We ran r2SCAN+rVV10 on tetragonal Ti4VSiSb2 in I4/mcm, No. 140 and found that its largest atomic magnetic moment is 1.34 μB, its μ0M is 0.00 T, its magnitude of the spin polarisation of the Fermi-level density of states is 0.00 % and its ferromagnetic stabilization energy relative to the lowest competing magnetic order is -49 meV per magnetic atom.
When tetragonal magnesium vanadium oxide Mg4VO5 in I4/m, No. 87 is calculated with r2SCAN+rVV10, the largest atomic magnetic moment is 2.16 μB, the μ0M is 0.00 T and the ferromagnetic stabilization energy relative to the lowest competing magnetic order is -56 meV per magnetic atom.